bare, unpassivated ($\bar{1}$11) surface of the monoclinic polymorph of HfO$_{2}$, surface Hf atom (bonded to 6 O, and to N of the adsorbate; 0.9 Å below the adsorbate-free surface's top heavy atom; one of 3 alike) beside the adsorbed product of the step Ta(NMe2)5 → Ta(NMe2)4* + NMe2*, surface coverage 0.76 nm⁻² | HSE06 ΔSCF on r2SCAN+rVV10 geometries (remark: its lab check passed, but had no case like this; its calibration, in a metal, may not carry over; the product may have lower forms; less sure for a transition metal in a compound) | Hf 4f7/2 BE (vs. E$_{vac}$ of the adsorbate-free surface, one-point calibration to experiment): 21.53 eV